DFT (r2SCAN) run on non-crystalline InGaZnO₄, Ga atom (neighbours O at 1.82, 1.86 and 1.89 Å; nearest metal Ga at 3.19 Å; 1.73 Å from the defect) with the most spin in its sphere at an O vacancy (charge +1; the missing O was bonded to 1 In, 1 Ga and 1 Zn; nearest metals Ga at 1.7 Å, Zn at 2.1 Å, In at 2.4 Å, Zn at 3.0 Å and Ga at 3.5 Å) (remark: not checked against measurements; a learned potential made the glass; this method's Ga and In couplings were 30 to 70% too small in two measured radicals; the isotropic part lacks core polarization; this form is never the stable one in HSE06) finished: isotropic ⁶⁹Ga hyperfine interaction A_iso = 2097 MHz, ⁶⁹Ga principal HFCC (smallest in magnitude) = 2024 MHz, intermediate-magnitude principal value of the ⁶⁹Ga hyperfine tensor = 2025 MHz, largest-magnitude ⁶⁹Ga A-tensor principal component = 2242 MHz
DFT (r2SCAN) run on amorphous Ga2O3, Ga atom (neighbours O at 1.85, 1.88, 1.90 and 1.97 Å; nearest metal Ga at 2.71 Å; 1.87 Å from the defect) at an O vacancy (charge +1; the missing O was bonded to 3 Ga; nearest metals Ga at 1.8 Å, Ga at 1.9 Å, Ga at 2.6 Å, Ga at 3.1 Å and Ga at 3.5 Å) (remark: not checked against measurements; a learned potential made the glass; this method's Ga and In couplings were 30 to 70% too small in two measured radicals; the isotropic part lacks core polarization; this form is never the stable one in HSE06) finished: isotropic ⁶⁹Ga hyperfine interaction A_iso = 353 MHz, ⁶⁹Ga principal HFCC (smallest in magnitude) = 331 MHz, intermediate-magnitude principal value of the ⁶⁹Ga hyperfine tensor = 334 MHz, largest-magnitude ⁶⁹Ga A-tensor principal component = 393 MHz